Calculated properties

We ran AM05 on Ti3Ru2Sn3 in P-62m, hexagonal (remark: doubtful: it includes the strain energy of another functional's geometry) and found that its heat of formation is -0.4 eV per atom.